{"formula": "alpha′-Ag3In", "sg": "Pm-3m", "case": "at 15 GPa", "xc": "PBEsol", "mean Fermi speed [10⁵ m/s]": 13.17, "direction-averaged ωp [eV]": 8.899, "direction-averaged ρλ [10⁻¹⁶ Ω m²]": 8.479}
{"formula": "Ti", "sg": "P6/mmm", "xc": "r²SCAN", "mean Fermi speed [10⁵ m/s]": 2.246}
{"formula": "MoHfN2", "sg": "#164", "xc": "rSCAN", "mean Fermi speed [10⁵ m/s]": 3.872}
{"formula": "Au3Sb", "sg": "#187", "xc": "optB88-vdW", "remark": "doubtful", "mean Fermi speed [10⁵ m/s]": 9.657}
{"formula": "rhombohedral Sb", "sg": "#166", "case": "at 6 GPa", "xc": "MS2", "mean Fermi speed [10⁵ m/s]": 8.062}
{"formula": "PtNi", "sg": "#187", "case": "on the lattice of NiAg", "xc": "PBEsol", "remark": "doubtful", "mean Fermi speed [10⁵ m/s]": 2.393}
{"formula": "AuSiAs", "sg": "#216", "xc": "LDA", "remark": "doubtful", "mean Fermi speed [10⁵ m/s]": 5.662}
{"formula": "NbP", "sg": "P63/mmc", "xc": "PBE", "remark": "doubtful", "mean Fermi speed [10⁵ m/s]": 2.939}
{"formula": "fcc Ag", "experiment": "shear modulus 30.3 GPa (fcc), Young's modulus 76 GPa (fcc, annealed), C11 124 GPa (A1, single crystal, 298 K, adiabatic), C12 93.7 GPa (single crystal, 298 K), C44 45.4 GPa (fcc, single crystal, 298 K, adiabatic)", "xc": "PBE", "mean Fermi speed [10⁵ m/s]": 13.87, "Hill-averaged shear modulus GH [GPa]": 27.53, "modulus of elasticity (Hill average) [GPa]": 75.08, "single-crystal elastic constant C11 [GPa]": 111.4, "single-crystal elastic constant C12 [GPa]": 81.80, "single-crystal elastic constant C44 [GPa]": 41.65}
{"formula": "Al2CuNi", "sg": "#187", "xc": "PBEsol", "remark": "doubtful", "mean Fermi speed [10⁵ m/s]": 5.664}
{"formula": "TlSe", "sg": "#194", "case": "started as NiAs type", "xc": "LDA", "remark": "doubtful", "mean Fermi speed [10⁵ m/s]": 7.886}
{"formula": "InCu2", "sg": "P-3m1", "xc": "r²SCAN", "remark": "doubtful", "mean Fermi speed [10⁵ m/s]": 10.42}
{"formula": "KI3", "sg": "#139", "xc": "PBE+D3(BJ)", "mean Fermi speed [10⁵ m/s]": 5.832}
{"formula": "MnTe", "sg": "#194", "case": "at 2 GPa", "experiment": "MnTe (NiAs type, P63/mmc) at ambient pressure: ordered moment 5 μB (for Mn)", "xc": "revPBE", "mean Fermi speed [10⁵ m/s]": 3.157, "largest atomic spin magnetic moment [Bohr magnetons]": 3.532}
{"formula": "SnNiCoSi", "sg": "#99", "case": "-0.5% biaxial strain in the (001) plane", "xc": "LDA", "mean Fermi speed [10⁵ m/s]": 3.528, "strain energy Es [meV/atom]": 0.406, "average in-plane stress (tensile positive) [GPa]": -0.681}
{"formula": "Mg2Pt", "sg": "#225", "xc": "SCAN", "remark": "doubtful", "mean Fermi speed [10⁵ m/s]": 9.991}